DFT results

[harmonic transition-state theory on optB88-vdW//rev-vdW-DF2] the reaction SiH2I2* → SiH2I* + I* on Si-terminated CoSi2(111) precovered with 1.8 PF3 per nm², 1.12 nm² cell (remark: the same calculation in rev-vdW-DF2 missed its lab check on clean surfaces' barriers; any barrier to entering the layer is left out): base-10 logarithm of the reaction probability per incident gas molecule at 300 °C, if not blocked by the layer = -3.3
[harmonic transition-state theory on optB88-vdW//rev-vdW-DF2] CH₃OH* → CH₂OH* + H* on Ru(0001) precovered with 5.9 CO/nm², 1.02 nm² cell (remark: the same calculation in rev-vdW-DF2 missed its lab check on clean surfaces' barriers; any barrier to entering the layer is left out): base-10 logarithm of the reaction probability per incident gas molecule at 300 °C, if not blocked by the layer = -2.6